A small electron polaron in titanium trisulfide (space group P21/m) was studied in r2SCAN+rVV10 (remark: no self-trapped carrier was found), where its self-trapping energy EST equals 0.00 eV.